Ta4AlC3 [P63/mmc] by r2SCAN -> DOS at the Fermi level 0.35 per eV per atom